Task: estimate the PBEsol ΔSCF on r²SCAN+rVV10 geometries result for a Cl atom (bonded to Hf of the surface) of reacted HfCl4 (split into Cl3Hf (on Hf and O) and Cl (on Hf)) on clean surface of HfO₂ in the amorphous phase (surface coverage 0.84 nm⁻²) (remark: not checked against measurements; one small patch, and a learned potential made the glass; other products may be lower).
Answer: Cl 2p3/2 core-electron binding energy shift (ΔCEBE) relative to Cl bound to Hf in an isolated HfCl₄ molecule -2.96 eV